Calculated properties

r2SCAN+rVV10 on r2SCAN geometries run on Pt [Fm-3m, cubic], cleavage through a sheet of Ru on Pt sites in the (111) plane, 3.72 Ru per nm² or 1 per 4 primitive cells of the plane, neutral cell, cut between atomic planes 2.27 Å apart (remark: not checked against measurements) finished: change in the work of rigid separation from the pure host value, per ruthenium atom = 0.62 eV, maximum traction under rigid separation (estimated at the r2SCAN peak-traction opening) = 32.6 GPa, relative change in maximum cleavage stress with respect to the pristine crystal, estimated at the separation where the r²SCAN traction peaks = 9.2 %